DFT results

According to DFT (r2SCAN), ordered BaZn$_{2}$In$_{0.5}$Al$_{1.5}$ (P$\bar{4}$m2) has a CIE 1976 lightness of 79, a CIELAB a* of 2, a b* value of -1 and a C* of 2.
According to DFT (r2SCAN), Ir4 La3 Mg4 (Immm) has a 44 component of the elastic stiffness tensor in Voigt notation of 27.3 GPa, a 55 component of the elastic stiffness tensor in Voigt notation of 22.4 GPa and a 66 component of the elastic stiffness tensor in Voigt notation of 47.4 GPa.
According to r²SCAN shifted to the HSE06 gap, Au1 O8 P2 Sb1 (C2/m) has a direct absorption onset at α = 1 μm⁻¹ of 3.30 eV, a calculated absorption onset relative to the band gap of 0.42 eV, a direct absorption onset at α = 10 μm⁻¹ of 5.90 eV, a direct contribution to the absorption coefficient at 589 nm of 0.00 per μm and an ideal solar cell efficiency for a 0.5 μm thick absorber with direct absorption only of 2.2 %.
At the r²SCAN+rVV10 level, La3 Sb1 (Pm$\bar{3}$m) shows a La–La nearest-neighbor distance of 3.52 Å and a nearest-neighbour bond length d(La–Sb) of 3.52 Å.
At the r²SCAN+rVV10 level, Sr6SbAs2P (P21/c) shows an electron effective mass m* of 0.22 m_0.
At the DFT (r2SCAN) level, Pd8 Zn1 (I4/mmm) shows a Bader partial charge averaged over Pd sites of -0.08 e and a Bader partial charge averaged over Zn sites of 0.61 e.
According to r²SCAN+rVV10, La3 N1 Rh1 Te1 (P2$_{1}$/m) has a La 5d contribution to N(E$_{F}$) in states per eV per La atom of 0.64, a La 4f contribution to N(E$_{F}$) in states per eV per La atom of 0.043, a Rh 4d contribution to N(E$_{F}$) in states per eV per Rh atom of 0.097, a N 2p contribution to N(E$_{F}$) in states per eV per N atom of 0.077, a Te 5s contribution to N(E$_{F}$) in states per eV per Te atom of 0.009 and a Te 5p contribution to N(E$_{F}$) in states per eV per Te atom of 0.11.
According to r²SCAN+rVV10, Ac1 In2 La1 Se4 (P2/m) has an E$_{hull}$ of 129 meV atom⁻¹, an energy of cohesion of 4.54 eV per atom, a ρ$_{calc}$ of 5.84 g/cm3 and a formation energy E$_{f}$ calculated with spin–orbit coupling (SOC) of -1.517 eV per atom.
According to r²SCAN+rVV10, C$_{11}$H$_{9}$ClCuN$_{9}$ (P2$_{1}$/m) has a m*$_{DOS}$ (electrons) of 6.2 m_0, an effective density of states in the conduction band at 300 K of 3.9e+20 cm⁻³, an energy of the next same-spin conduction band above the lowest conduction band of 0.00 eV, a hole mass of 12 m_0, a hole DOS effective mass of 7.7 m_0 and a N$_{v}$ at 300 K of 5.3e+20 cm⁻³.
At the r²SCAN+rVV10 level, Ba2AtBr3 (P-4m2) shows an EFG V$_{zz}$ (Ba) of -1.30 ×10²¹ V/m², a barium electric field gradient (EFG) asymmetry parameter of 0.91, a modulus of the barium nuclear quadrupole coupling e²Qq/h of 7.43 MHz, a highest pure quadrupole resonance frequency of barium of 4.20 MHz, an EFG V$_{zz}$ (At) of 5.58 ×10²¹ V/m² and an astatine electric field gradient (EFG) asymmetry parameter of 0.00.
According to r²SCAN+rVV10, Rb2SrBr4 (Pbam) has a m*$_{DOS}$ (electrons) of 0.41 m_0, an effective density of states in the conduction band at 300 K of 6.5e+18 cm⁻³, a ΔE to next CB of 0.63 eV, a hole mass of 2.6 m_0, a hole DOS effective mass of 2.5 m_0 and a N$_{v}$ at 300 K of 1e+20 cm⁻³.
According to r²SCAN+U, Cd1 Cu1 O6 Se2 (P2$_{1}$/c) has a magnetic moment of 0.10 μB per atom.